crystal & symmetry & method & theoretical density [g/cm³] & mean nearest-neighbor separation [angstrom] & unit-cell edge length a [angstrom] & b-axis length [angstrom] & c-axis length [angstrom] & angle β between the conventional lattice vectors a and c [degrees] \\
\hline
Sb3Al2AsN2P2 & Cm & DFT (PBEsol) & 4.716 & 2.149 & 24.56 & 3.566 & 4.709 & 94.19 \\